| crystal | space group | method | remark | formation energy [eV/atom] |
|---|---|---|---|---|
| BrCsH₃K₃ | Pmmm | PET-MAD-S 1.6 (machine-learned potential) | - | -0.69 |
| Al₆As₄PSb | P3m1 | DFT (PBEsol) | - | -0.37 |
| Zr-V-Nb compound ZrV₂Nb₃ | Imm2 | r2SCAN meta-GGA | - | 0.12 |
| P₂SSe₂ | C2/m | PET-OMAD-S+D3(BJ) (machine-learned potential) | doubtful: it relaxed to a cell whose proportions differ from the given one's by over 8% | -0.10 |
| Zr-Ti-Ag compound ZrTiAg | I4mm | TM | - | -0.05 |
| BaCuBiTe₃ (barium copper bismuth telluride) | P2₁/m | r2SCAN meta-GGA | - | -0.81 |
| TiWB | Cmcm | optB86b-vdW | - | -0.60 |
| ZrMoCN | P31m | r2SCAN+SOC | doubtful: it includes the strain energy of another functional's geometry | -0.65 |
| GeLi₂Se₄Zn | I4̄2m | PET-OMat-S (machine-learned potential) | - | -0.77 |
| Ta-Ir-In compound TaIr₂In | Fm3̄m | MACE-MPA-0 (machine-learned potential) | - | -0.22 |
| TaGe₂ (tantalum germanide) | P4/nmm | mBEEF | - | -0.12 |
| CaC4Se4 | I41/amd | AM05 | - | 0.22 |
| Al2S2Te | I41md | DFT (PBEsol) | - | -0.86 |
| GaN₄Sb₃ | P3m1 | HSE06 hybrid DFT | doubtful: it includes the strain energy of another functional's geometry | 0.54 |
| Bi2Sb2S3Te3 | R-3m | DFT-LDA | - | -0.25 |
| Cu₃Ge (copper germanide) | Pm3̄m | r2SCAN+SOC | - | 0.03 |
| Ca-Y-Pd-Ga compound CaYPd₄Ga₂ | P6̄m2 | MACE-MPA-0 (machine-learned potential) | - | -0.82 |
| GaAl₂As₃ (gallium aluminum arsenide) | Immm | SCAN | doubtful: it includes the strain energy of another functional's geometry | -0.15 |
| Cu₂TlGaS₄ (copper thallium gallium sulfide) | I4̄ | DFT-LDA | - | -0.51 |
| FGaMoO₄ | P4/nmm | HSE06 hybrid DFT | - | -2.07 |
| Al2InGa | P4/mmm | RPA@r2SCAN | - | 0.11 |
| MgCd₃Hg₂Se₆ (magnesium cadmium mercury selenide) | P3m1 | r2SCAN meta-GGA | - | -0.71 |
| Y2CuIn | Fm-3m | MS-PBEl | - | -0.40 |
| CrS₄Se₂W₂ | P3m1 | rVV10 | - | -0.72 |